Simulation summary

* compacted amorphous SiO2, reaction Si-O + HF → Si-F + H-O of one molecule with one Si-O bond, at one 1.63 Å bond picked as typical, with the attacked Si bonded to 4 O, and the leaving O to 2 Si at an angle of 148° to the bond: r²SCAN on r²SCAN+rVV10 geometries (remark: barely checked against measurements; the glass is a bond-switching model; probably about 0.2 eV too low, to judge by coupled cluster on molecules) barrier height ΔE‡ relative to the infinitely separated molecule and glass 1.21 eV, activation barrier ΔE‡ referenced to the molecule's most stable precursor state at the bond 0.39 eV
* bare (111) face of copper, reaction [C4H9S]* + Zr(NMe2)4 → NMe2* + [C4H9S]Zr(NMe2)3* (Zr(NMe2)4 = tetrakis(dimethylamido)zirconium) at a full inhibitor layer of butanethiol (bound by BuSH → C4H9S* + ½ H2; 6.1 per nm²), 1.48 nm² cell: r²SCAN+rVV10 (remark: not checked against measurements; a higher saddle may lie on the way; a surface atom is drawn up, over an unknown barrier; an inhibitor lifts off the surface, over an unknown barrier; from a constrained structure, not a true saddle) E_TS − E(separated reactants) 2.65 eV, energy barrier with respect to the adsorbed state 3.11 eV
* amorphous HfO2 surface with an OH density of 6.7 nm⁻², reaction O-H* + HfCp(NMe2)3 → O-Hf(C5H5)(NMe2)2* + HNMe2 (HfCp(NMe2)3 = (cyclopentadienyl)tris(dimethylamido)hafnium) at a full inhibitor layer of butylamine (bound by BuNH2 + OH* → C4H10N* + H2O; 4.2 per nm²), 1.19 nm² cell: r²SCAN+rVV10 (remark: not checked against measurements; a higher saddle may lie on the way; from a constrained structure, not a true saddle; one patch of a glass that a learned potential made; the true top may be higher) E_TS − E(separated reactants) 2.25 eV, energy barrier with respect to the adsorbed state 3.09 eV, change in transition-state energy on inhibition, inhibited minus uninhibited, most favourable site on each surface 3.98 eV
* bare Mo(110), reaction [C6H6N]* + Mo(NtBu)2(NMe2)2 → NMe2* + [C6H6N]Mo(NtBu)2(NMe2)* (Mo(NtBu)2(NMe2)2 = bis(tert-butylimido)bis(dimethylamido)molybdenum) at a full inhibitor layer of aniline (bound by aniline → C6H6N* + ½ H2; 2.6 per nm²), less one molecule per cell,, 1.54 nm² cell: optB88-vdW//r²SCAN+rVV10 (remark: not checked against measurements; an unconfirmed saddle) E_TS − E(separated reactants) -0.97 eV, energy barrier with respect to the adsorbed state 0.25 eV
* bare W(110), reaction Mo(NtBu)2(NMe2)2 → Mo(NtBu)2(NMe2)* + NMe2* (Mo(NtBu)2(NMe2)2 = bis(tert-butylimido)bis(dimethylamido)molybdenum) at a full inhibitor layer of ethanol (bound by EtOH → C2H5O* + ½ H2; 6.7 per nm²), 1.48 nm² cell: r²SCAN+rVV10 (remark: not checked against measurements; a higher saddle may lie on the way; an unconfirmed saddle; the inhibitors move aside, over an unknown barrier) E_TS − E(separated reactants) 3.39 eV, energy barrier with respect to the adsorbed state 4.20 eV, change in transition-state energy on inhibition, inhibited minus uninhibited, most favourable site on each surface 8.83 eV
* bare Ru(0001), reaction Ru(tmm)(CO)3 → Ru(tmm)(CO)2* + CO* (Ru(tmm)(CO)3 = tricarbonyl(trimethylenemethane)ruthenium) at a full inhibitor layer of thiophene (bound by thiophene → C4H4S*; 2.5 per nm²), less one molecule per cell,, 1.57 nm² cell: optB88-vdW//r²SCAN+rVV10 (remark: not checked against measurements; from a constrained structure, not a true saddle; the inhibitors move aside, over an unknown barrier; the top may be a constrained point on the way into the layer) E_TS − E(separated reactants) -0.25 eV, change in transition-state energy on inhibition, inhibited minus uninhibited, most favourable site on each surface 2.90 eV
* amorphous Al2O3 surface with an OH density of 7.2 nm⁻², reaction Mo(CO)6 → Mo(CO)5* + CO at a full inhibitor layer of butyltrihydroxysilane (bound by Si(nBu)(OH)3 + OH* → SiC4H11O3* + H2O; 3.6 per nm²), less one molecule per cell,, 1.11 nm² cell: optB88-vdW//r²SCAN+rVV10 (remark: not checked against measurements; one patch of a glass that a learned potential made; the slab has a lower form) E_TS − E(separated reactants) 1.39 eV, energy barrier with respect to the adsorbed state 2.32 eV, reaction energy to the adsorbed products, relative to the separated reactants 1.37 eV, E(separated products) − E(separated reactants) 0.80 eV
* NH2/NH-terminated amorphous Si3N4 (4.3 NH2/nm², 4.3 NH/nm²), reaction N-H* + HfCl4 → N-HfCl3* + HCl at a full inhibitor layer of 2,2,6,6-tetramethyl-3,5-heptanedione (enol) (bound by Hthd + NH2* → C11H19O2* + NH3; 1.7 per nm²), less one molecule per cell,, 1.16 nm² cell: ωB97M-V//r²SCAN+rVV10 (remark: not checked against measurements; its edge-sharing tetrahedra may be unusually reactive; one patch of a glass that a learned potential made; the reference layer relaxed to a lower form; the slab has a lower form) E_TS − E(separated reactants) -0.98 eV, energy barrier with respect to the adsorbed state 1.28 eV, change in transition-state energy on inhibition, inhibited minus uninhibited, most favourable site on each surface 0.35 eV, reaction energy to the adsorbed products, relative to the separated reactants -1.22 eV, E(separated products) − E(separated reactants) -0.81 eV